Calculated properties

ωB97M-V//ωB97X-D3(BJ) run on gas-phase dissociation GaH2(NMe2) → GaH(NMe2) + H (remark: not checked against measurements) finished: bond dissociation energy at 0 K = 3.49 eV
DFT (LDA) run on cubic rocksalt (B1) AlN with 16.7% scandium substitution on the cation sublattice, fully relaxed Al40Sc8N48 supercell, one special quasi-random structure (remark: the same calculation in r2SCAN+rVV10 missed its lab check) finished: energy relative to the wurtzite phase = 72.8 meV per formula unit
DFT-r2SCAN run on interstitially incorporated O2 molecule in amorphous indium-gallium oxide (In:Ga molar ratio of 1:2), adjacent to a void, where the charge 0 state is a triplet O2 molecule with no metal bound to either O, Fermi energy at the conduction band edge, relative to gaseous O2 (remark: a learned potential made the glass; not checked against measurements, and a related check on crystals missed; without dispersion; one site in one model; includes a lasting rearrangement of the glass) finished: formation energy (charge -2) = 0.17 eV
r²SCAN+rVV10 run on H2O on hydroxylated SrO-terminated tetragonal SrTiO3(001) with 3.3 μ2-OH (Sr–OH–Sr) and 3.3 lattice OH per nm², coverage 0.83 × 10¹⁴ cm⁻², molecular state (remark: the real surface's reconstruction is left out; the surface is metastable, as it has a lower form) finished: shortest bond from adsorbate O to surface Sr = 2.65 Å, shortest hydrogen bond (O-H···O, from the adsorbate's H to the acceptor) = 1.66 Å, largest change in O-H bond length on adsorption = 0.050 Å
r²SCAN-D4//ωB97X-D3(BJ) run on gas-phase ion-pair formation e⁻ + SnF4(NHMe2) → SnF4⁻ + HNMe2⁺ + e⁻ (remark: not checked against measurements) finished: thermochemical threshold energy at 0 K = 6.89 eV
DFT (LDA) run on wurtzite AlN with Be on 25% of the cation sites and Ge on 25% of the cation sites, stress-free, one quasi-random Al24Be12Ge12N48 cell finished: static permittivity perpendicular to c (at fixed strain) = 9.36, static permittivity along c (at fixed strain) = 10.57
rev-vdW-DF2 run on adsorbed TaCl4 on Al-terminated Al3Ta(110) (remark: the program warned about an electronic state) finished: shortest bond from adsorbate Ta to surface Ta = 2.69 Å, shortest bond from adsorbate Ta to surface Al = 2.99 Å, shortest bond from adsorbate Cl to surface Al = 2.41 Å, Ta-Cl bond length within the adsorbate = 2.48 Å
rev-vdW-DF2 run on adsorbate-free Ru(0001) surface, ordered monolayer of the carboxylic acid C5H10O2 (R-COOH → RCOO* + ½ H2, R = butyl), 3.97 molecules/nm², 1 per cell (remark: this kind of calculation missed its lab check; such tilts were far too large) finished: tilt of the tails from the surface normal = 54 degrees